Simulation summary

r2SCAN+rVV10 run on unsupported (111) nanosheet comprising 5 cationic layers of orthorhombic Pca21-Hf0.5Zr0.5O2, polar axis c, Hf and Zr in alternate planes, at +1.5% biaxial strain, with 1 × (OH⁻ added on the positive face and H⁺ added on the negative face) per 47 Å² cell (remark: not checked against measurements) finished: polar displacement in the film's middle as a share of the bulk's (along the bulk's direction) = 106 %, polar displacement of the cations relative to the anions in the film's middle (in-plane magnitude) = 0.236 Å, polar displacement of the cations relative to the anions in the film's middle (toward the positive face) = 0.168 Å
RPBE//r2SCAN+rVV10 run on mixed OH- and H-terminated Si(100)-(2×1), one of each on every dimer, OH all on one side of the dimer row, reaction O-H* + SiMe3(NMe2) → O-SiMe3* + HNMe2 (first ligand exchange), lateral cell area of 1.18 nm² (remark: r2SCAN+rVV10 missed its lab check on barriers) finished: activation barrier (from the adsorbed state) = 0.87 eV, transition-state energy (relative to the separated reactants) = 0.92 eV, reverse barrier (from the adsorbed products) = 1.34 eV, overall barrier (largest rise from any state to a later one, desorption included) = 0.92 eV
r2SCAN+rVV10 run on polar orthorhombic (Pca21) ZrO2 with S on 3.12% of the anion sites, 0 GPa, relaxed Zr32O62S2 supercell, single domain, 1-axis on the long axis, 3-axis on the polarization vector as defined from cubic fluorite (remark: not checked against measurements) finished: piezoelectric constant e33 = -1.74 C/m², piezoelectric constant e31 = -1.47 C/m², piezoelectric constant e32 = -1.95 C/m², piezoelectric constant e15 = -0.23 C/m², piezoelectric constant e24 = 0.70 C/m²
rev-vdW-DF2 run on surface reaction SiI2CH2CHCH2(a) → CH2CHCH2(a) + SiI2(a) on Si-terminated MnP-structured RhSi(011) (axes b < a < c) (remark: this method missed its lab check; the barrier may be far too high, as the path may not begin at the reactant's lowest pose) finished: activation barrier from the adsorbed reactant = 0.59 eV
r2SCAN+rVV10 run on amorphous Si3N4 surface with 4.3 NH2 nm⁻² and 4.3 NH nm⁻², reaction [C5H7O2]* + MoO2Cl2 → Cl* + [C5H7O2]MoO2Cl at a full inhibitor layer of acetylacetone (enol) (bound by Hacac + NH2* → C5H7O2* + NH3; 3.4 per nm²), less one molecule per cell,, slab cell with a surface area of 1.16 nm² (remark: one patch of a glass that a learned potential made; the slab has a lower form) finished: reacting Mo-O distance at the transition state = 2.22 Å, reacting Cl-Si distance at the transition state = 2.59 Å, reacting Mo-Cl distance at the transition state = 2.56 Å, reacting O-Si distance at the transition state = 2.16 Å
scalar-relativistic PBE0 run on isolated system of one neutral tin atom and one neutral bismuth atom, lowest state found, head-on (180° c.m. scattering), c.m. energies (remark: not checked against measurements) finished: distance of closest approach (at 300 eV) = 1.044 Å, distance of closest approach (at 1000 eV) = 0.782 Å, distance of closest approach (at 3000 eV) = 0.574 Å
r2SCAN+rVV10 run on Sc-doped wurtzite GaN with Sc on 33.3% of cation sites, (0001) layer biaxially strained by -1%, one Ga32Sc16N48 quasirandom cell, no configurational averaging (remark: not checked against measurements) finished: lattice constant a = 3.266 Å, lattice constant c = 5.245 Å
LAK on r2SCAN geometries run on amorphous multicomponent oxide with In, Ga and Zn cations in a mole ratio of 5:1:3, Zn atom (bonded to 4 O; 3.69 Å from the defect) at interstitial H (charge +1; as a hydroxyl; nearest metals In at 2.5 Å, In at 2.6 Å, In at 2.7 Å, In at 2.7 Å and In at 3.0 Å) (remark: such values missed their lab check; a learned potential made the glass) finished: quadrupole coupling C_Q of ⁶⁷Zn = -15.8 MHz
HSE06 on r2SCAN geometries run on amorphous multicomponent oxide with In, Ga and Zn cations in a mole ratio of 4:2:3, O atom (bonded to 1 In, 1 Ga and 2 Zn; 3.60 Å from the defect) at interstitial H (charge -1; as a hydroxyl; nearest metals In at 2.4 Å, In at 2.5 Å, Ga at 2.9 Å, Ga at 2.9 Å and In at 3.1 Å) (remark: such values missed their lab check; a learned potential made the glass; it may ionize in a larger cell; metals trap two of the electrons, and in HSE06 such forms are almost never as stable as charge +1; includes a lasting rearrangement of the glass) finished: quadrupole coupling C_Q of ¹⁷O = -2.74 MHz
TASK on r2SCAN geometries run on F-43m InAs host with tin incorporated at 1.56% of the indium lattice positions (2.8×10²⁰ cm⁻³), ordered neutral dopants, r2SCAN+rVV10 lattice parameters of the pristine host, spin-orbit coupling neglected (remark: not checked against measurements) finished: band velocity relative to the undoped band's (corrected for the array's band folding, at the Fermi surface) = 0.93, spectral weight kept by the unfolded band (at the Fermi surface) = 87 %, share of the band on Sn (at the Fermi surface) = 7.3 %, share of the band on the replaced atom before doping (at the Fermi surface) = 0.9 %
HSE06 (partly with r2SCAN force constants) + T-matrix and Boltzmann transport run on BN (boron nitride) (space group F-43m, #216), As_i, [defect] = 1×10²⁰ cm⁻³, q = +3, ignoring scattering from mobile carriers (remark: the same calculation in r2SCAN missed its lab check on dopants that give free carriers; the defect's scattering is probably a little low) finished: lattice thermal conductivity at 300 K (free paths limited by boundaries to 20 nm) = 46.5 W/(m K), lattice thermal conductivity at 300 K (free paths limited by boundaries to 100 nm) = 89.5 W/(m K), lattice thermal conductivity at 300 K (free paths limited by boundaries to 1000 nm) = 136 W/(m K)
optB88-vdW//r2SCAN+rVV10 run on pristine Ru(0001), reaction Hf(NMe2)4 → C8H23HfN4* + H* (by C-H scission; Hf(NMe2)4 = tetrakis(dimethylamido)hafnium) at a full inhibitor layer of methanesulfonic acid (bound by MeSO3H → CH3SO3* + ½ H2; 5.7 per nm²), slab cell with a surface area of 1.57 nm² (remark: not checked against measurements; an inhibitor lifts off the surface, over an unknown barrier; includes a rearrangement of the surface; the inhibitors move aside, over an unknown barrier) finished: transition-state energy (relative to the separated reactants) = -0.17 eV, activation barrier (from the adsorbed state) = 0.68 eV, shift of the transition-state energy by the inhibitor (inhibited less uninhibited surface, each at its best site) = 2.55 eV